Computed values

When dissociation of adsorbed OH into H* and O* on Rh(111) at an O precoverage of 7.9 nm⁻² (lateral cell area: 1.01 nm²) is calculated with RPBE//rev-vdW-DF2 (remark: the layer rearranges into a higher form than its reference, and a lower one may exist; the search may have missed a lower arrangement of the layer), the reaction barrier measured from the adsorbed reactant is 1.55 eV, the E<sub>a</sub> of the reverse step, with the products adsorbed apart as the reference is 1.05 eV and the coverage-induced shift of the transition-state energy from its clean-surface value, both relative to the gas phase is 1.32 eV.
We ran r²SCAN+rVV10//rev-vdW-DF2 on CFC(O)O* dissociation to CC(O)O* + F* at the (0001) surface of ruthenium (remark: the same calculation in rev-vdW-DF2 missed its lab check) and found that its reaction barrier measured from the adsorbed reactant is 0.35 eV.
When the reaction MoH2Cp2* → MoHCp2* + H* on Mo(321) is calculated with rev-vdW-DF2 (remark: this method missed its lab check; the barrier may be too low, as DFT didn't follow the whole path; it probably has a faster way to split), the reaction barrier measured from the adsorbed reactant is 0.08 eV and the transition-state energy referenced to the vapor-phase reactant is -4.48 eV.